Calculated properties

We ran SevenNet-0 (machine-learned potential) on the Sr2GdO4(100) surface (Pbam) (6.1 Å film) and found that its γ_surf is 1.02 J/m². We ran N12 on a neutral Te-on-Se antisite (Te_Se) (site 1 of 3) in Hf3S2Se3Te (Cm) (27-atom cell, from the pure elements) (remark: doubtful: it includes the strain energy of another functional's geometry) and found that its defect formation energy is 0.69 eV. When GaAl6N7 (Imm2) is calculated with PBEsol, the incompressibility is 200 GPa. When a sheet of MgS2C2O6F6 (R-3) (1 layer) is calculated with rVV10, the energy of cleavage is 0.16 J/m². We ran HSE06 on the Sc5Ru4In(101) surface (P4/mmm) (12.6 Å film) and found that its density of states within about 0.2 eV of the Fermi energy is 0.469 states/eV per atom. We ran TASK on the InBiSe2(10-10) surface (R-3m) (11.0 Å film) and found that its EA is 3.50 eV. When the SrGeTeO6(11-20) surface (P312) (7.6 Å film) is calculated with LDA, the valence band maximum below the vacuum level is 6.97 eV. We ran HSE12 on the (110) surface of Y5IrZn4 (P4/mmm) (9.9 Å film) and found that its workfunction is 3.48 eV.